formula; symmetry; case; functional; remark; result
anatase TiO2 with 2 Er for Ti and 1 O vacancy in 12 formula units; -; lowest arrangement found, stress-free, space group P1, the ideal anatase cell's axes a ≤ b; r2SCAN+rVV10; "this method missed its lab check; the cell is polar, so this may be a frozen ferroelectric's response"; "soft-mode frequency (E ∥ a) 101 cm^-1; soft-mode wavenumber along b 132 cm^-1; soft TO mode frequency for E ∥ c 367 cm^-1; Δε_soft/ε_ion along a 0.11; b-axis soft-mode contribution normalized to the b-axis ionic dielectric constant 0.12; fractional soft-mode contribution to ε_ion along c 0.24"
Ge-doped Ru(10-11) (one substitutional dopant, site 2.3 Å below the surface); -; -; r2SCAN+rVV10 on rescaled rev-vdW-DF2 geometries; the same calculation in rev-vdW-DF2 missed its lab check on pure metals; "formation energy of substitutional Ge on the Ru site (referenced to the elemental solids) 0.36 eV; segregation energy relative to the equivalent site 4.4 Å below the surface (negative if this site is favored) 0.18 eV"
substitutional Nb at a top-layer Si site of the Si-terminated CoSi2(111) surface; -; off-site relaxation of Nb; BEEF-vdW on rescaled rev-vdW-DF2 geometries; "the same calculation in rev-vdW-DF2 missed its lab check on pure metals; the thin clean slab is slightly more stable with its upper planes slid"; "formation energy of substitutional Nb on the Si site (referenced to the elemental solids) 0.58 eV; segregation energy relative to the equivalent site 6.1 Å below the surface (negative if this site is favored) 0.08 eV"
diamond cubic elemental silicon; Fd-3m, cubic; nitrogen-vacancy complex (N_Si–V_Si), lowest-energy structure on the migration pathway; DD-r2SCAN; the same calculation in r2SCAN missed its lab check; "P_min (q = 0), lowest principal value of the elastic dipole tensor Pij (P > 0 for expansion) -37.1 eV; middle principal value of the elastic dipole tensor Pij at q = 0 (positive = expands the crystal) -20.8 eV; elastic dipole tensor, max. principal value (q = 0, > 0 for expansion) -3.0 eV"
La4C5Cl2; C2/m; r2SCAN structure, axes b < c < a; r2SCAN + spin-orbit coupling; -; ρλ product (constant mean free path, from the direction-averaged conductivity) 29.1 ×10⁻¹⁶ Ω m²
Ga2O3 in the amorphous phase; -; O atom (bonded to 2 Ga at 1.80 to 1.81 Å), defect-free, melt-quenched sample 2; r2SCAN meta-GGA; "such values missed their lab check; a learned potential made the glass"; "NQCC C_Q for ¹⁷O -6.71 MHz; electric field gradient asymmetry parameter 0.72"
Y-doped monoclinic Hf0.5Zr0.5O2 (P21/c) with Y on 12.5% of cation sites and charge-compensating vacancies on 3.12% of O sites; -; coherent with the (111) plane of the polar phase at +2% biaxial strain, in its own most stable orientation, one SQS supercell (Hf14Zr14Y4O62); r2SCAN+rVV10; not checked against measurements; "minimum pseudocubic lattice parameter 5.018 Å; intermediate pseudocubic lattice parameter 5.147 Å; longest cell edge in the pseudocubic setting 5.337 Å"
Al3N4Y; Cm, monoclinic; chlorine substituting for nitrogen, atomically ordered alloy, substitution at the 2a Wyckoff site, 4 neighbouring Al atoms, average site–Al distance 2.02 Å; DD-RSH-CAM; "a lower state may be missing; a further charge may be stable"; "upper limit of the stable charge-state range 2 e; lowest stable net charge 0.00 e"
the gas-phase dissociation AlCl(OtBu)⁻ → AlCl⁻ + OtBu; -; -; ωB97M-V//ωB97X-D3(BJ); not checked against measurements; dissociation energy (T = 0 K) 4.74 eV
O-vacancy defect in a-In-Ga-Zn-O of metal composition In:Ga:Zn = 5:1:3 (atomic); -; Fermi energy at EC, chemical potential set by ½O2; r2SCAN meta-GGA; "a learned potential made the glass; not checked against measurements"; "standard deviation over samples of the formation energy at the most stable site, charge +2 0.05 eV; standard deviation over samples of the formation energy at the most stable site, charge 0 0.17 eV"
a Si dangling bond (backed by three O) near the interface of SiO2 on Si(001); -; 3.1 Å into the amorphous SiO2 from interface 1; HSE06 hybrid DFT; "one site in one model; one charge is only metastable; this method missed its lab check"; "vertical trap level ET − EV(Si) for charge -1 → 0 0.17 eV; energy gained by relaxing the defect in charge state 0 from the geometry of charge state -1 1.35 eV; mass-weighted distortion ΔQ (0/-1) 3.8 amu^½ Å"
gas-phase dissociative electron capture by Cu(OAc)2 to give OAc and the rearranged Cu(OAc)⁻ anion; -; -; ωB97M-V//ωB97X-D3(BJ); not checked against measurements; thermochemical reaction threshold ΔE(0 K) 2.59 eV